Task: estimate the RPBE on rescaled r2SCAN geometries result for a freestanding (112) thin film (t = 1.88 nm) of tetragonal Al3Hf [I4/mmm, tetragonal] (D0_22, 8 atomic layers thick, T = 300 K, transport along [1-10]) (remark: not checked against measurements).
Answer: ballistic conductance per width 7.54 G₀/nm, ballistic conductance per cross-sectional area 0.307 ×10¹⁵ S/m², ratio to the bulk's ballistic conductance per area 0.675 and ratio to the bulk's conductivity (at the same constant relaxation time) 0.375

Task: estimate the result of a collision-limit estimate on r2SCAN-D4//PBE0-D3(BJ) for the gas-phase reaction NiCl2(NCMe) → NiCl2 + MeCN (NCMe: acetonitrile) (remark: not checked against measurements).
Answer: log10 of an upper bound on the high-pressure rate constant in s⁻¹ (200 °C) 5.8, log10 of an upper bound on the high-pressure rate constant in s⁻¹ (300 °C) 7.5 and log10 of an upper bound on the high-pressure rate constant in s⁻¹ (400 °C) 8.8

Q: What does r2SCAN+rVV10//rev-vdW-DF2 give for N2H4 adsorbed on Rh(211) with an Cl precoverage of 5.6 nm⁻² (cell cross-section 1.07 nm^2) (remark: the same calculation in rev-vdW-DF2 missed its lab check on clean surfaces; the slab's lower magnetic state isn't used)?
A: The adsorption energy (negative if bound) is -2.02 eV and the change in adsorption energy from the clean surface (positive if weaker) is -0.05 eV.

Task: estimate the RPBE result for a Cu adatom on Fe(100) (remark: the same calculation in r2SCAN+rVV10 missed its lab check on metal adatoms).
Answer: adsorption energy from the free atom (negative if bound) -2.734 eV

Task: estimate the r2SCAN ΔSCF on r2SCAN+rVV10 geometries result for an N atom (bonded to C and W, and to Ir of the surface) of intact adsorbed W(NtBu)2(NMe2)2 on pristine Ir(111) (θ = 0.63 nm⁻²) (remark: not checked against measurements).
Answer: core-level N 1s binding-energy shift (relative to N bonded to C and W in gaseous W(NtBu)2(NMe2)2, after adding the adsorbate-free surface's work function) 0.94 eV, initial-state part of the N 1s shift (relative to N bonded to C and W in gaseous W(NtBu)2(NMe2)2, after adding the adsorbate-free surface's work function) 3.17 eV and final-state (screening) part of the N 1s shift (relative to N bonded to C and W in gaseous W(NtBu)2(NMe2)2, after adding the adsorbate-free surface's work function) -2.23 eV

Q: What does r2SCAN+rVV10//rev-vdW-DF2 give for the reaction Al(C2H5)3(g) + 1/3 [CuCl]3(g) → Cu(s) + Al(C2H5)2Cl(g) + 1/2 C2H4(g) + 1/2 C2H6(g) (remark: this method missed its lab check, putting depositions too far uphill)?
A: The electronic reaction energy is -1.50 eV, the reaction free energy with each gas at 1 bar (200 °C) is -1.86 eV, the reaction free energy with each gas at 1 bar (300 °C) is -1.94 eV and the reaction free energy with each gas at 1 bar (400 °C) is -2.01 eV.

Q: What does r2SCAN + Landauer transport give for F interstitial at the asymmetric Σ75 (3 -4 0)/(2 -11 10) grain boundary in bcc Mo (52.2°) (site 92 of 129, sorted from most to least stable with an ML potential, 0.67 solute atoms nm⁻²) (remark: this method missed its lab check on pure metals' clean boundaries)?
A: The specific resistance added to the clean boundary's is 0.076 fΩ m², the specific resistance is 1.02 fΩ m², the mean electron reflection probability (incident from the (3 -4 0) grain) is 54.9 %, the mean electron reflection probability (incident from the (2 -11 10) grain) is 54.2 % and the Landauer conductance per area is 0.5349 ×10¹⁵ S/m².

Q: What does HSE give for potassium in an interstitial position (K_i) in alpha-quartz germania [P3_121, trigonal] (Δμi = 0 for all elements, relative to the elemental phases) (remark: a lower state may be missing; not checked against measurements)?
A: The formation energy with Fermi level in mid gap is -1.36 eV, the most stable charge with Fermi level in mid gap is 1 e and the formation energy with Fermi level at valence band top (charge +1) is -4.15 eV.

Q: What does HSE06-D3(BJ)//r2SCAN+rVV10 give for the etch step *Ga + *SbH2 + HBr(g) → *Ga-Br + SbH3(g) (HBr turning SbH2 into SbH3; once the site has reacted with 2 HBr) on bare GaSb(110) (1.58 nm² cell) (remark: not checked against measurements)?
A: The adsorption energy before reaction (negative if bound) is -0.61 eV, the reaction energy (from the separated reactants to the separated products) is 0.89 eV, the reaction energy (from the separated reactants to the separated products, at the best site found) is -0.19 eV and the reaction energy (from the separated reactants to the adsorbed products, before desorption) is -0.23 eV.

Task: estimate the GGA-PBEsol result for a supported 5-atom Ag cluster on hydroxylated m-HfO2(-111) bearing 2.3 terminal and 2.3 bridging OH groups per square nanometre (unreacted with the surface) (remark: the same calculation in r2SCAN+rVV10 missed its lab check).
Answer: energy of the heaped or upright form less the flat-lying form 0.17 eV

Q: What does r2SCAN on HSE06 geometries give for a magnesium substitutional on silicon paired with a germanium substitutional on silicon (MgSi–GeSi) in β-silicon nitride (charge -1, spin 1/2, about Cs symmetry, nucleus: Si with 4 N at 1.72 to 1.74 Å, 3.41 Å from the atom with the most spin, mean of 2 alike)?
A: The net spin on the atom (in its Voronoi cell) is 0.000 electrons.

Q: What does harmonic transition-state theory on RPBE//rev-vdW-DF2 give for the dissociation of adsorbed SiH2Cl2 into adsorbed SiH2Cl and Cl on O-covered, Si-terminated tetragonal WSi2(112) (12.9 O nm⁻²) (cell cross-section 1.24 nm^2) (remark: the surface itself rearranges; the barrier may be too high, as the path starts above the reactants' lowest state; the layer rearranges into a higher form than its reference, and a lower one may exist; may include a further rebuilding of the surface)?
A: The log10 of the backward rate constant in s⁻¹ (300 °C, per site at unit coverages) is -12.1.

Task: estimate the r2SCAN molecular dynamics result for one impact of a neutral 15 eV Ar atom on clean Si0.5Ge0.5(100)-p(2×2) surface with buckled dimers (incidence ⊥ surface, top-layer Ge 0.80 Å off the incident axis, another Ge 1.81 Å off it at depth 1.5 Å, slab T = 0 K, depth from the top host atom (+ below, − above)) (remark: one trajectory, not a mean).
Answer: gain in potential energy (at 1.3 fs) 0.01 eV, gain in potential energy (at 8.9 fs) 0.12 eV, gain in potential energy (at 16.7 fs) 0.82 eV, gain in potential energy (at 24.8 fs) 3.46 eV, gain in potential energy (at 34.8 fs) 7.33 eV and gain in potential energy (at 37.2 fs) 6.54 eV

Task: estimate the HSE06 ΔSCF on r2SCAN+rVV10 geometries result for a surface O atom (bonded to H and 2 Al, and to Al of the adsorbate; donating 2 H bonds to O; 0.1 Å above the adsorbate-free surface's top heavy atom) beside the adsorbed product of the step O-AlMe(OiPr)* + H2O2 → O-Al(OMe)(OiPr)* + H2O (earlier: AlMe2(OiPr) monomer binds at O-H and loses Me as CH4) on hydroxylated α-Al2O3(0001), with 15.3 bridging OH per nm² (coverage 0.73 per nm²) (remark: its lab check passed, but had no case like this; the product may have lower forms).
Answer: core-level O 1s binding energy (from the vacuum level of the adsorbate-free surface, calibrated to one measured line) 536.14 eV and core-level O 1s binding-energy shift (relative to the substrate's own line) 1.98 eV

Task: estimate the r²SCAN result for an O atom (bonded to 1 Ga and 3 Zn at 1.93 to 2.09 Å) in amorphous Ga-Zn oxide (Ga:Zn = 2:1) (defect-free, quenched sample 8) (remark: such values missed their lab check; a learned potential made the glass).
Answer: quadrupole coupling C_Q of ¹⁷O -1.41 MHz and field-gradient asymmetry η 0.82

Q: What does rev-vdW-DF2//r2SCAN+rVV10 give for the reaction As(CH3)3(g) → As(CH3)2* + CH3* (dissociative adsorption; As(CH3)2 goes to the P atom and CH3 to the Ga atom) at two bonded surface atoms (bare Ga and bare P) on GaP(110) (clean surface) (slab area 1.25 nm² per cell) (remark: not checked against measurements)?
A: The adsorption energy before reaction (negative if bound) is -1.09 eV and the reaction energy (from the separated reactants to the product) is -1.12 eV.

Q: What does r²SCAN give for an O atom (bonded to 1 Ga and 3 Zn; to 2 Ga and 2 Zn without the defect; 2.85 Å from the defect) at an O vacancy (charge +2; the missing O was bonded to 3 Zn; nearest metals Zn at 2.1 Å, Zn at 2.7 Å, Zn at 2.7 Å, Ga at 3.2 Å and Zn at 3.3 Å) in amorphous oxide of Ga and Zn in the atomic ratio 1:2 (remark: not checked against measurements; a learned potential made the glass; includes a lasting rearrangement of the glass; without the cell's charged background, about 0.2 eV higher per unit of positive charge; with the core hole its sign may differ)?
A: The initial-state O 1s binding-energy shift (relative to its element's mean in the defect-free film) is 0.10 eV and the initial-state O 1s binding-energy shift (relative to the same atom without the defect) is -0.26 eV.

Q: What does r2SCAN molecular dynamics give for one impact of a neutral 50 eV Ar atom on (0001) surface of α-quartz SiO2 bearing 9.7 geminal silanols per nm² (incident along the normal, aimed at a point 0.1 Å from the highest Si atom, on a line that passes 1.36 Å from O at the top and 1.42 Å from O 0.2 Å below the top, slab at 0 K, depths below the host's highest atom, negative above it) (remark: one trajectory, not a mean)?
A: The depth of the projectile (at 0.8 fs) is -3.02 Å, the depth of the projectile (at 5 fs) is -2.37 Å, the depth of the projectile (at 9.2 fs) is -1.73 Å, the depth of the projectile (at 13.5 fs) is -1.10 Å, the depth of the projectile (at 19 fs) is -0.42 Å and the depth of the projectile (at 21.1 fs) is -0.25 Å.

Q: What does ωB97X-D3(BJ) give for the vapor-phase ligand metathesis of TiBr4 with Ga(CH3)3 giving Ti(CH3)Br3 and Ga(CH3)2Br?
A: The transition-state entropy at 298 K and 1 bar (relative to the separated reactants, singlet path, step 1 of 2) is -199.8 J/(mol K) and the zero-point contribution to the transition-state enthalpy (relative to the separated reactants, singlet path, step 1 of 2) is 8.9 kJ/mol.

Q: What does rev-vdW-DF2 give for the CH2CHCH2–NiSi(010) adsorption system (nickel/silicon surface termination, Miller indices in the b < a < c setting)?
A: The net Bader charge on the adsorbate is -1.73 e, the work function change on adsorption (one adsorbate per 1.16 nm²) is -0.50 eV and the highest harmonic wavenumber of the adsorbate is 2953 cm-1.

Q: What does r²SCAN give for cubic vanadium nitride [Fm-3m, cubic] (tensile loading in the [111] direction, uniaxial stress state) (remark: in r2SCAN the structure is unstable, or nearly so, even before it's strained)?
A: The true tensile stress (at 45% tensile strain) is 113.4 GPa, the true tensile stress (at 47.5% tensile strain) is 114.3 GPa, the true tensile stress (at 50% tensile strain) is 114.5 GPa, the true tensile stress (at 52.5% tensile strain) is 114.3 GPa, the true tensile stress (at 55% tensile strain) is 113.7 GPa and the true tensile stress (at 57.5% tensile strain) is 112.1 GPa.

Q: What does ωB97M-V//ωB97X-D3(BJ) give for Ir(CH2CHCH2)(CO)3 + N2H4 → Ir(CH2CHCH2)(NH2)2(CO)3 (gas phase, oxidative addition) (remark: this method missed its lab check on transition metals' reaction enthalpies)?
A: The reaction enthalpy at 298 K is -23.6 kJ/mol, the Gibbs energy of reaction at 100 °C and 1 bar is 34.7 kJ/mol, the Gibbs energy of reaction at 200 °C and 1 bar is 50.1 kJ/mol, the Gibbs energy of reaction at 300 °C and 1 bar is 65.1 kJ/mol and the Gibbs energy of reaction at 400 °C and 1 bar is 79.9 kJ/mol.

Task: estimate the HSE result for a substitutional cadmium atom (CdGe) in diamond-cubic germanium [Fd-3m, cubic] (lattice parameters fixed at measured values, defect charge -1, total spin 1/2, approximate point group Cs) (remark: probably depends on the cell's size; sensitive to the k-mesh).
Answer: net spin on all the Cd atoms 0.09 electrons and net spin on all the Ge atoms 0.92 electrons

Task: estimate the r2SCAN+rVV10 on rescaled r2SCAN geometries result for the V_Al–N complex in hexagonal Ti2AlC [P6_3/mmc, hexagonal] (N coordinated by 2 Al and 2 Ti) (remark: not checked against measurements).
Answer: binding energy of interstitial N to the vacancy (positive if they attract, without zero-point energy) 0.14 eV and binding energy of interstitial N to the vacancy (positive if they attract, with zero-point energy from r2SCAN) 0.16 eV